We ran binary-encounter-Bethe (BEB) theory on Hartree-Fock orbitals with an ωB97M-V threshold on gaseous SiF3(OtBu) (name: (tert-butoxy)trifluorosilane) (remark: not checked against measurements) and found that its 100 eV total electron ionisation (EI) cross-section is 15.5 Å², its 200 eV total electron ionisation (EI) cross-section is 13.3 Å², its 500 eV total electron ionisation (EI) cross-section is 8.29 Å² and its 1000 eV total electron ionisation (EI) cross-section is 5.16 Å².
When gaseous ZnMe(NCO) (name: (isocyanato)(methyl)zinc) is calculated with binary-encounter-Bethe (BEB) theory on Hartree-Fock orbitals with an ωB97M-V threshold (remark: not checked against measurements), the 100 eV total electron ionisation (EI) cross-section is 9.78 Å², the 200 eV total electron ionisation (EI) cross-section is 8.36 Å², the 500 eV total electron ionisation (EI) cross-section is 5.34 Å² and the 1000 eV total electron ionisation (EI) cross-section is 3.40 Å².